Calculated properties

LC-ωPBE predicts that PbCl2-type barium dibromide (r2SCAN+rVV10 optimized structure) has a computed band gap of 10.4 eV.